Computed values

| Compound | Symmetry | Case | Method | Result | measured |
|---|---|---|---|---|---|
| Pd | Fm-3m | +0.75% biaxial strain in the (001) plane | r2SCAN meta-GGA | density of states N(E) averaged over approximately EF ± 0.2 eV 2.059 states/eV per atom; mean Fermi velocity ⟨vF⟩ 2.886 10⁵ m/s; Drude ħω_p (rms average over x, y and z) 7.266 eV; intraband plasma frequency ωp (E ∥ ab) 7.271 eV; Drude plasma energy ħω_p along the c axis 7.255 eV; ρ0λ averaged over transport directions 4.460 10⁻¹⁶ Ω m² | unstrained Pd (Fm-3m): plasma energy 6.5 eV (crystalline, Drude range up to 0.16 eV, damping 0.16 eV, optical), plasma energy 5.5 eV, plasma energy 6.5 eV (crystalline, Drude fit) |
| dhcp Ag | - | P63/mmc before relaxation | PBE+SOC | density of states N(E) averaged over approximately EF ± 0.2 eV 0.268 states/eV per atom | - |